Simulation summary

ScTe₂ (Immm, orthorhombic) / hybrid DFT (HSE06) (remark: doubtful: it includes the strain energy of another functional's geometry) / E_f: -1.13 eV per atom
BaPtGe₃(100) surface (I4mm, tetragonal), 6.8 Å thick / hybrid DFT (HSE06) / computed electronic band gap: 0.00 eV
TiPtAuCu (I4̄m2, tetragonal) / DFT-PBEsol (remark: without LO-TO splitting) / top zone-centre optical mode: 237 cm⁻¹
Ti2Mo3 (R-3m), (11-20) surface, 8.8 Å film / DFT (r2SCAN) / average DOS within approximately ±0.2 eV of the Fermi level: 0.918 states/eV per atom
TaNi₂Te₃ (P2₁/m, monoclinic) / r²SCAN+rVV10 / volume: 22.7 Å3/atom
Ca2Ag4SnGe3 (Amm2) / PET-OMat-S (machine-learned potential) / aggregate shear-wave velocity V_S: 1.821 km/s / θ_D^el: 216.9 K
Cu₁₂Al₃Ge (Im3̄m, cubic) / DFT (r2SCAN) / volume: 12.1 Å3/atom
RbTlS(110) surface (C2/m, monoclinic), 12.6 Å thick / hybrid DFT (HSE06) / CBM depth below vacuum: 2.00 eV
Mg₂Pd₂Ga₃, (001)-oriented film, roughly 12 angstroms thick, using the ordered phase's crystallographic axes, outermost gallium atoms replaced by zinc / DFT (r2SCAN) / computed electronic band gap: 0.00 eV
V₃WRu₂(010) surface (Cmmm, orthorhombic), 19.1 Å thick / HSEsol (remark: doubtful: it includes the strain energy of another functional's geometry) / specific surface energy: 3.36 J m⁻²
SnPt₃S₄Se₄ (P3m1, trigonal) / r²SCAN+D3(BJ) / lattice constant a: 3.660 angstrom / unit-cell parameter c: 21.84 angstrom
PdZn₅(010) surface (Cmmm, orthorhombic), 11.5 Å thick / r²SCAN+SOC / computed electronic band gap: 0.00 eV